First-principles data

Co2NiPt [Pmm2] by DFT-r2SCAN → Ni magnetic moment 0.85 μ_B, Pt magnetic moment 0.36 μ_B